DFT results

At the r²SCAN+rVV10 level, rhenium(V) bromide (ReBr$_{5}$) (space group P-1) shows a nearest neighbours (Re–Br) of 2.40 Å.
At the r²SCAN+rVV10 level, RbBr$_{2}$Cl (space group R3m) shows a nearest neighbours (Br–Cl) of 2.45 Å, a nearest neighbours (Br–Br) of 2.51 Å and a nearest neighbours (Rb–Cl) of 3.32 Å.
At the r2SCAN level, Fe$_{2}$RhIr$_{3}$ (space group Cmcm) shows a nearest neighbours (Fe–Ir) of 2.65 Å and a nearest neighbours (Rh–Ir) of 2.66 Å.
According to r2SCAN, Pb(SCN)Cl (space group Pnma) has a nearest neighbours (C–N) of 1.18 Å, a nearest neighbours (C–S) of 1.63 Å, a nearest neighbours (Pb–N) of 2.77 Å and a nearest neighbours (Pb–Cl) of 2.90 Å.
According to r2SCAN, BaIn$_{2}$HfF$_{8}$ (space group P2/m) has a nearest neighbours (Hf–F) of 1.99 Å, a nearest neighbours (In–F) of 2.56 Å and a nearest neighbours (Ba–F) of 2.64 Å.
According to r2SCAN, YTiFe$_{10}$ (space group Pmmm) has a nearest neighbours (Fe–Fe) of 2.42 Å, a nearest neighbours (Ti–Fe) of 2.73 Å and a nearest neighbours (Y–Fe) of 2.92 Å.
According to r2SCAN, VCr$_{3}$Rh$_{12}$ (space group P4/mmm) has a nearest neighbours (Rh–Rh) of 2.65 Å, a nearest neighbours (V–Rh) of 2.65 Å and a nearest neighbours (Cr–Rh) of 2.66 Å.
At the r2SCAN level, La$_{2}$Mn$_{2}$C$_{3}$ (space group C2/m) shows a nearest neighbours (Mn–C) of 1.86 Å and a nearest neighbours (La–C) of 2.58 Å.
At the r2SCAN level, Y$_{8}$As$_{4}$P$_{3}$S (space group R-3m) shows a nearest neighbours (Y–P) of 2.84 Å, a nearest neighbours (Y–As) of 2.86 Å and a nearest neighbours (Y–S) of 2.87 Å.
According to r²SCAN+rVV10, C$_{10}$H$_{10}$Cl$_{2}$N$_{2}$S$_{2}$Zn (space group C2/c) has a nearest neighbours (N–H) of 1.03 Å, a nearest neighbours (H–C) of 1.08 Å, a nearest neighbours (N–C) of 1.35 Å, a nearest neighbours (C–S) of 1.72 Å, a nearest neighbours (H–Cl) of 2.14 Å and a nearest neighbours (Zn–Cl) of 2.28 Å.
At the r²SCAN+rVV10 level, NpCmPo$_{6}$ (space group Amm2) shows a nearest neighbours (Po–Po) of 3.20 Å, a nearest neighbours (Cm–Po) of 3.33 Å and a nearest neighbours (Np–Po) of 3.33 Å.
According to r2SCAN, Mg$_{3}$Zr$_{2}$In$_{3}$ (space group Pmmm) has a nearest neighbours (Mg–In) of 3.05 Å, a nearest neighbours (Zr–In) of 3.07 Å and a nearest neighbours (Mg–Mg) of 3.09 Å.